Q: What does r2SCAN meta-GGA give for spessartine (Mn$_{3}$Al$_{2}$Si$_{3}$O$_{12}$)?
A: The elastic constant C66 is 92.5 GPa.

Q: What does r2SCAN meta-GGA give for orthorhombic calcium metastannate?
A: The elastic constant C66 is 99.2 GPa.

Task: estimate the r2SCAN meta-GGA result for Cr2GaC (space group P63/mmc).
Answer: elastic constant C66 85.6 GPa

Q: What does r2SCAN meta-GGA give for cubic europous fluoride?
A: The elastic constant C66 is 31.7 GPa.